Compound	Symmetry	Case	Method	DMFT plasma frequency from the optical conductivity below 0.5 eV [eV]
CoNi₂O₄ spinel	No. 227	double counting: fixed, bands: pbesol, kelvin: 600, wavelength: 5000	PBEsol+DMFT at 600 K with no U on the anions and a fixed double counting, paramagnetic, from the conductivity under 0.5 eV	3.48